Mn2IBr2F [P3m1] by r2SCAN+U+rVV10 → Curie–Weiss θ -29 K
Gd3ZnAlS7 [P63] by DFT-r2SCAN → Curie–Weiss θ -5.6 K